formula	theory	remark	barrier to cross the sheet from its most stable binding site [eV]
single Sc atom on freestanding monolayer 1H-MoTe2 with a V_Mo defect	r²SCAN+rVV10	not checked against measurements; leaving the opening costs more	4.53
single Zr atom on freestanding monolayer 1H-MoSe2 with a V_Mo defect	HSE06+rVV10 on r²SCAN+rVV10 geometries	not checked against measurements; leaving the opening costs more	6.87
Zn adatom on a free-standing 1T-HfS2 monolayer with a nearest-neighbour S divacancy across the layer, one vacancy in the top and one in the bottom face	HSE06+rVV10 on r²SCAN+rVV10 geometries	not checked against measurements	1.12